Simulation summary

r²SCAN+rVV10 run on amorphous SiBCN with 8 at.% H (Si28B24N54C8H10 model), reaction B-N + H2O → B-OH + H-N of one molecule with one B-N bond, product structure, from one representative bond of length 1.43 Å between the attacked B (bound to 3 N) and the departing N (bound to 3 B, at 111° and 123° to the bond) (remark: the glass is a bond-switching model; the attacked bond doesn't fully break) finished: net atomic charge on the attacked B (Bader) = 2.33 e, Bader charge on the leaving N atom = -1.96 e, Bader charge of the molecule-derived O = -1.44 e, net atomic charge of the transferred H from Bader analysis = 0.43 e